formula & symmetry & theory & strongest infrared line [cm-1] & strongest infrared line's intensity [km/mol] & total infrared intensity [km/mol] & highest polar longitudinal frequency [cm-1] \\
\hline
Sr3Fe2O4Cl2 & I4/mmm & r²SCAN+U and HSE06 & 292 & 2591 & 5730 & 601 \\
tetragonal SiSe2 & #140 & r²SCAN+rVV10 and r²SCAN & 382 & 785 & 958 & 468 \\
monoclinic CuAuF5 & #15 & r²SCAN+rVV10 and HSE06 & 577 & 333 & 1282 & 641 \\
K2AlF5 & P4/mmm & r2SCAN & 638 & 699 & 1780 & 702 \\
rhombohedral CdAlAsSe & #160 & r²SCAN+rVV10 and r²SCAN & 345 & 542 & 1097 & 377 \\
tetragonal CuGaAlO4 & #91 & r²SCAN and HSE06 & 643 & 896 & 4637 & 802 \\
tetragonal CaTiN2 & #129 & r2SCAN & 478 & 4755 & 7666 & 877 \\
orthorhombic Ba2ScAlSe5 & #36 & r²SCAN+rVV10 and r²SCAN & 172 & 704 & 2751 & 417 \\
orthorhombic PbEr2S4 & #62 & r2SCAN & 167 & 1237 & 4063 & 342 \\
monoclinic YTiO3 & #9 & r²SCAN+U and HSE06 & 478 & 500 & 5523 & 748 \\
Ba3Zn6Si4TeO20 & C2/m & r2SCAN & 1005 & 2726 & 20711 & 1060 \\
KHg(CN)2I & Cmcm & r²SCAN+rVV10 and r²SCAN & 145 & 81.5 & 527 & 2238 \\
trigonal Rb2Al2Sb2O7 & #164 & r2SCAN & 726 & 4181 & 6974 & 1028 \\
monoclinic CaCu(SeO3)2 & #15 & r²SCAN and HSE06 & 646 & 1775 & 5274 & 877 \\
Cu2Ga2Te3Se & C2 & r²SCAN+rVV10 and r²SCAN & 222 & 320 & 982 & 238 \\
orthorhombic CaAg2SnSe4 & #23 & r²SCAN+rVV10 and r²SCAN & 178 & 411 & 1408 & 253 \\
monoclinic SbF5 & #15 & r²SCAN+rVV10 and r²SCAN & 464 & 268 & 1126 & 749 \\
cubic Cs2TaCl6 & #225 & r²SCAN+rVV10 and HSE06 & 291 & 687 & 1033 & 317 \\
BaCdPF & P4/nmm & r2SCAN & 172 & 1033 & 1696 & 338 \\
orthorhombic C6H8BKN4 & #36 & r²SCAN+rVV10 and r²SCAN & 2476 & 410 & 2706 & 3243 \\
tetragonal SnGeSe4 & #112 & r²SCAN+rVV10 and r²SCAN & 225 & 368 & 1011 & 311 \\
BaZn2Si2O7 & Cmcm & r2SCAN & 981 & 1499 & 7118 & 1064 \\
monoclinic Sb2Se3 & #14 & r²SCAN+rVV10 and r²SCAN & 147 & 394 & 1224 & 233 \\
orthorhombic ZnGaON & #26 & r2SCAN & 429 & 661 & 2742 & 779 \\
olivine-type Mg2GeS4 & - & r2SCAN & 293 & 354 & 2922 & 452 \\
cubic Pb7SnTe8 & #225 & r²SCAN+rVV10 and r²SCAN & 17 & 6051 & 10985 & 120 \\
monoclinic La3NTe3 & #12 & r²SCAN+rVV10 and r²SCAN & 389 & 1797 & 6074 & 503 \\
monoclinic Li5AlS4 & #11 & r2SCAN & 398 & 737 & 4481 & 518 \\
orthorhombic LiO3 & #44 & r²SCAN and HSE06 & 933 & 429 & 1218 & 1116 \\
Ba4ZrN4 & P-1 & r2SCAN & 466 & 2416 & 10672 & 652 \\
hexagonal Ba12Cl5F19 & #189 & r2SCAN & 190 & 1100 & 7803 & 350 \\
SrNbAsO6 & P312 & r2SCAN & 465 & 3136 & 8324 & 732 \\